Simulation summary

Ga2VO4(PO4) [C2, No. 5] | r2SCAN+U | total magnetic moment per atom 0.00 Bohr magnetons per atom